First-principles data

## ScNiGa₅ (P4/mmm), (100) face, no spin
r²SCAN results
surface energy σ: 1.06 J/m2

## MgCrO₄ (C2/m), (010) face, no spin
r²SCAN results
surface energy σ: 0.50 J/m2

## Fe3Pd8 (C2/m), (112) surface
r²SCAN results
surface energy σ: 1.75 J/m2

## MgIrO₄ (P2₁/c), (101̄) face
r²SCAN results
surface energy σ: 1.33 J/m2

## ScGe₂ (Cmcm), (010) face
r2SCAN+rVV10 results
surface energy σ: 1.48 J/m2

## Cr₂TeO₆ (P4₂/mnm), (210) face
r²SCAN results
remark: may be polar
surface energy σ: 1.52 J/m2

## Nb₂AlB₆ (P6/mmm), (0001) face
GGA-PBEsol results
surface energy σ: 1.50 J/m2

## Y₂Zr₃Ge₄ (P2₁/c), (001) face
r2SCAN+rVV10 results
surface energy σ: 1.77 J/m2

## SrGa2Al2 (I4/mmm), (103) surface
r²SCAN results
surface energy σ: 0.78 J/m2

## LiNb₅O₈ (P2₁/c), (011) face
r²SCAN results
surface energy σ: 0.54 J/m2

## Cs3NaTe4 (Immm), (103) surface
r2SCAN+rVV10 results
surface energy σ: 0.26 J/m2

## Ba₃ZnB₅O₁₀(PO₄) (Pmn2₁), (102) face
r²SCAN results
remark: perhaps lowered by a distortion
surface energy σ: 0.91 J/m2